Calculated properties

Compound  System  Theory  Remark  EB(F 1s) − EB(F 1s, F bonded to Xe in XeF2 gas) [eV]  Initial-state term of ΔEB(F 1s) relative to F attached to Xe in XeF2 gas [eV]  Core-hole screening part of the F 1s CLS relative to F bonded to Xe in an isolated XeF2 molecule [eV]
AlN(0001) slab with a mixed top termination of 75% Al–NH2 and 25% Al–NH3  F atom (no bond to the surface; accepting 3 H bonds from N) of reacted XeF2 (split into Xe (with no bond to the surface), F (with no bond to the surface) and F (on Al)), coverage 1.00 per nm²  r²SCAN ΔSCF on r²SCAN+rVV10 geometries  not checked against measurements; the slab has an unscreened polarization field; other products may be lower  -5.18  -4.39  -0.79